First-principles data

beta-Si3N4 (space group P63/m), Au on Si's site, charge 0, spin 1/2, about C1 symmetry, nucleus: N with 3 Si at 1.73 to 1.74 Å, 2.67 Å from the atom with the most spin by r2SCAN on HSE06 geometries (remark: the ground state is unsure) -> quadrupole coupling eQVzz/h of ¹⁴N -2.12 MHz, net spin on the atom (in its Voronoi cell) 0.031 electrons
hexagonal gallium nitride, fluorine substituting for nitrogen (F_N), charge +1, spin 1/2, about Cs symmetry, nucleus: N with 4 Ga at 1.94 to 1.95 Å, 1.95 Å from the atom with the most spin by r2SCAN on HSE06 geometries (remark: this charge is never the stable one) -> quadrupole coupling eQVzz/h of ¹⁴N -0.14 MHz, net spin on the atom (in its Voronoi cell) 0.074 electrons
wurtzite zinc oxide, complex formed by an oxygen-site vacancy and nitrogen substituting for oxygen (V_O–N_O), charge +2, spin 1/2, about Cs symmetry, nucleus: N with 4 Zn at 1.88 to 2.07 Å, part of the defect and with the most spin by r2SCAN on HSE06 geometries -> quadrupole coupling eQVzz/h of ¹⁴N 4.22 MHz, net spin on the atom (in its Voronoi cell) 0.588 electrons
wurtzite AlN (space group P63mc), P on Al's site, charge -1, spin 1/2, about Cs symmetry, nucleus: N with 4 Al at 1.88 to 1.91 Å, 3.29 Å from the atom with the most spin, mean of 2 alike by r2SCAN on HSE06 geometries (remark: this charge is never the stable one) -> quadrupole coupling eQVzz/h of ¹⁴N -0.15 MHz, net spin on the atom (in its Voronoi cell) 0.017 electrons